DFT results

A freestanding (110) thin film (t = 1.77 nm) of Cu (space group Fm-3m) (14 monolayers, 300 K, transport along [1-10]) was studied in RPBE on rescaled r2SCAN geometries (remark: not checked against measurements), where its conductance per unit width in the ballistic limit (Fermi energy shifted by -0.2 eV) equals 26.4 G₀/nm, its conductance per unit width in the ballistic limit (Fermi energy shifted by -0.1 eV) equals 26.7 G₀/nm, its conductance per unit width in the ballistic limit (Fermi energy shifted by +0.1 eV) equals 26.8 G₀/nm and its conductance per unit width in the ballistic limit (Fermi energy shifted by +0.2 eV) equals 26.9 G₀/nm.
Within RPBE//rev-vdW-DF2, surface-bound CH2 on silicon-terminated Mo5Si3(110) (remark: the same calculation in rev-vdW-DF2 missed its lab check) is found to have an energy of formation from CH4(g) and H2(g) of 0.92 eV.
A Si dangling bond (backed by three Si, a model of the Pb1 centre) near the interface of SiO2 on Si(001) (0.6 Å into the Si from interface 2, total charge 0, reaction: Si-H + NH3 → Si-NH2 + H2) was studied in HISS + transition-state theory with a kT/h prefactor (remark: one path at one site in one model; an end point may not be fully relaxed; more than one step, with one saddle converged; not checked against measurements), where its log10(k_rev/s⁻¹) with zero-point energy correction at 125 °C equals -8.8 and its log10(k_rev/s⁻¹) with zero-point energy correction at 400 °C equals 0.3.
gaseous ZrMeF3 (name: trifluoro(methyl)zirconium) was studied in binary-encounter-Bethe (BEB) theory on Hartree-Fock orbitals with an ωB97M-V threshold (remark: not checked against measurements; Hartree-Fock's electronic state may differ from DFT's), where its kiz (Maxwellian, Te = 2 eV) equals 8.4e-17 m³/s, its kiz (Maxwellian, Te = 3 eV) equals 8.3e-16 m³/s, its kiz (Maxwellian, Te = 5 eV) equals 6.8e-15 m³/s and its kiz (Maxwellian, Te = 10 eV) equals 4.5e-14 m³/s.
Within rev-vdW-DF2 on r2SCAN+rVV10 geometries, Ir single atom on pristine 1T-phase TiS2 monolayer, free-standing (remark: the same calculation in r2SCAN+rVV10 missed its lab check) is found to have an E_ads at the most favorable site, referenced to the isolated atom, positive for binding of 5.87 eV and a ΔETS for atom permeation, referenced to the gas-phase atom of -4.50 eV.
Al(N(CH3)2)2(CH3O) adsorbed on Al-terminated Al3Ta(110) was studied in optB88-vdW//rev-vdW-DF2 (remark: the same calculation in rev-vdW-DF2 missed its lab check), where its adsorption energy, with more negative values meaning stronger binding equals -3.44 eV and its ΔEf (vs. Al(s), CH4(g), NH3(g), H2O(g), H2(g)) equals -0.05 eV.
The reaction N-H* + Hf(NMe2)4 → N-Hf(NMe2)3* + HNMe2 (Hf(NMe2)4 = tetrakis(dimethylamido)hafnium) at a full inhibitor layer of butanoic acid (bound by nPrCOOH + NH2* → C4H7O2* + NH3; 4.3 per nm²) on amorphous Si3N4 surface with 4.3 NH2 nm⁻² and 4.3 NH nm⁻² (10 Pa gas pressure, 1.16 nm² cell) was studied in transition-state theory on optB88-vdW//r2SCAN+rVV10 (remark: not checked against measurements; from a constrained structure, not a true saddle; its edge-sharing tetrahedra may be unusually reactive; one patch of a glass that a learned potential made; the slab has a lower form; with estimated vibrations), where its lg(k/s⁻¹) for the reaction starting from the adsorbed state, 250 °C equals -40.7.
Within DFT (r2SCAN), a Si dangling bond (backed by three Si, a model of the Pb1 centre) with added Cl near the interface of Si4O5N2 layer on Si(001) (1.1 Å deep in Si, measured from interface 2) (remark: one site in one model; the site was built around H, so may be tight; a lower structure may be missing; not checked against measurements) is found to have a Cl binding energy at fixed charge state q = 0 (free-atom reference, positive = bound) of 2.70 eV, a dissociation energy to release a free Cl atom with the Fermi level at the VBM of Si (positive if bound) of 2.70 eV, an energy required to remove Cl as a free atom with EF at the center of the Si bandgap of 2.70 eV and a binding energy relative to an isolated Cl atom with the Fermi level at the Si conduction band minimum (positive = bound) of 2.70 eV.